{"formula": "3-atom cluster of titanium on an α-cristobalite SiO2(101) slab terminated with 4.9 single silanols nm⁻²", "xc": "r²SCAN+rVV10", "remark": "this method missed its lab check; reactions weren't searched for, so a lower one may exist", "energy of the surface-bond-breaking configuration relative to the lowest-energy intact configuration [eV]": -6.26}
{"formula": "non-crystalline In-Zn oxide of metal composition In:Zn = 1:2", "case": "O atom (bonded to 1 In and 3 Zn; 3.76 Å from the defect) at interstitial H (charge -1; as a hydroxyl; nearest metals Zn at 2.3 Å, In at 2.4 Å, Zn at 2.5 Å, Zn at 2.6 Å and In at 3.1 Å)", "xc": "r²SCAN", "remark": "not checked against measurements; a learned potential made the glass; it may ionize in a larger cell; metals trap two of the electrons, and in HSE06 such forms are almost never as stable as charge +1; includes a lasting rearrangement of the glass; without the cell's charged background, about 0.2 eV higher per unit of positive charge; with the core hole its sign may differ", "O 1s XPS binding energy shift (initial-state approximation) referenced to the mean of all O sites in the defect-free film [eV]": 0.04, "change in the atom's initial-state O 1s binding energy on introducing the defect [eV]": 0.21}
{"formula": "reaction Ru(Me-amd)2(CO)2* → Ru(CH3NC(CH3)NCH2)(Me-amd)(CO)2* + H* on Ru(0001) precovered with 10.1 H per nm²", "case": "1.59 nm² cell, Me-amd: N,N'-dimethylacetamidinate", "xc": "rev-vdW-DF2", "remark": "this method missed its lab check on clean surfaces' barriers; a stray imaginary mode, so a lower structure may lie near; the search may have missed a lower arrangement of the layer; the clean surface was searched harder than the layer", "change in transition-state energy from the clean surface, with both energies relative to the gas [eV]": 1.29}
{"formula": "zinc-blende cadmium telluride", "sg": "F-43m, No. 216", "case": "P-H pair (P_{Te}–H_{i}), charge 0, C3v symmetry, local vibrational mode: the highest of 4, mainly a stretch of P-H", "xc": "r²SCAN", "remark": "the structure may be metastable in r2SCAN", "harmonic vibrational wavenumber [cm^-1]": 2286, "ω_harm (64-site cell, 1 k-point) [cm^-1]": 2294, "harmonic vibrational frequency of the deuterated defect (H → D) [cm^-1]": 1641}